{"formula": "Ge2SbSe3", "sg": "P21/m", "xc": "HISS+SOC", "electronic density of states near the Fermi level (within about 0.4 eV) [states/eV per atom]": 0.175}
{"formula": "TlGeVCl6", "sg": "P312", "xc": "TASK", "maximum local spin moment [Bohr magnetons]": 2.160}
{"formula": "RhPt2Bi4", "sg": "C2/m", "case": "(001)-oriented surface, film thickness 6.1 Å", "xc": "r²SCAN+D3(BJ)-ATM", "calculated electronic band gap [eV]": 0.0}
{"formula": "Fe2Co5Ni3", "sg": "P3m1", "xc": "EAM (force field)", "G_VRH [GPa]": 58.91, "Young's modulus (Voigt–Reuss–Hill average) [GPa]": 157.8, "C11 [GPa]": 251.9, "C12 [GPa]": 153.8, "C13 [GPa]": 91.57, "C33 [GPa]": 298.6}
{"formula": "rock-salt KCl", "sg": "Fm-3m", "case": "O_Cl, x_O = 12.5%", "xc": "PBEsol", "net spin magnetic moment per cell [Bohr magnetons]": 1, "maximum local spin moment [Bohr magnetons]": 0.526}
{"formula": "Mn2SnF6", "sg": "P-31m", "case": "(11-20)-oriented surface, film thickness 5.5 Å", "xc": "PBEsol", "valence band maximum below the vacuum level [eV]": 5.0}
{"formula": "Al4Zr2C5", "sg": "C2/m", "xc": "PBEsol", "remark": "doubtful: it relaxed to a cell whose proportions differ from the given one's by over 8%", "electronic density of states near the Fermi level (within about 0.4 eV) [states/eV per atom]": 0.175}
{"formula": "CaZnPH", "sg": "P63mc", "case": "(11-20) surface, 9.9 Å film", "xc": "BLYP", "valence band maximum below the vacuum level [eV]": 3.7}